Simulation summary

We ran HSE06 hybrid DFT on BaV3O8 [P2_1/m, no. 11] and found that its magnetic moment is 0.00 μB/atom.